Calculated properties

[HSE06] rhombohedral Sc7NiBr12 [R-3, #148], temperature: 300: 4ph share of the total scattering rate of heat-carrying phonons at 300 K (HSE06 phonon BTE) = 7.5 %, phonon mean free path at 50% cumulative lattice thermal conductivity at 300 K (BTE, HSE06) = 18.1 nm
[HSE06] monoclinic WMnO4 [P2/c, #13], temperature: 300: 4ph share of the total scattering rate of heat-carrying phonons at 300 K (HSE06 phonon BTE) = 6.9 %, phonon mean free path at 50% cumulative lattice thermal conductivity at 300 K (BTE, HSE06) = 12.8 nm
[HSE06] rhombohedral IrMg3O6 [R-3, #148], temperature: 300: 4ph share of the total scattering rate of heat-carrying phonons at 300 K (HSE06 phonon BTE) = 6.1 %, phonon mean free path at 50% cumulative lattice thermal conductivity at 300 K (BTE, HSE06) = 32.7 nm
[HSE06] Ni2Mn3O8 [C2/m], temperature: 300: 4ph share of the total scattering rate of heat-carrying phonons at 300 K (HSE06 phonon BTE) = 3.0 %, phonon mean free path at 50% cumulative lattice thermal conductivity at 300 K (BTE, HSE06) = 107.2 nm
[HSE06] Cu3Mg(OH)6Cl2 [R-3m], temperature: 300: 4ph share of the total scattering rate of heat-carrying phonons at 300 K (HSE06 phonon BTE) = 16.2 %, phonon mean free path at 50% cumulative lattice thermal conductivity at 300 K (BTE, HSE06) = 32.7 nm, ΔκL/κL from natural to isotopically pure composition (HSE06, 300 K) = 1.7 %
[HSE06] Cu2MoO5 [C2/m], temperature: 300: 4ph share of the total scattering rate of heat-carrying phonons at 300 K (HSE06 phonon BTE) = 35.0 %, phonon mean free path at 50% cumulative lattice thermal conductivity at 300 K (BTE, HSE06) = 6.1 nm
[HSE06] zircon VGdO4, temperature: 300: 4ph share of the total scattering rate of heat-carrying phonons at 300 K (HSE06 phonon BTE) = 6.5 %, phonon mean free path at 50% cumulative lattice thermal conductivity at 300 K (BTE, HSE06) = 35.7 nm
[HSE06] delafossite FeCuO2, temperature: 300: 4ph share of the total scattering rate of heat-carrying phonons at 300 K (HSE06 phonon BTE) = 10.5 %, phonon mean free path at 50% cumulative lattice thermal conductivity at 300 K (BTE, HSE06) = 125.9 nm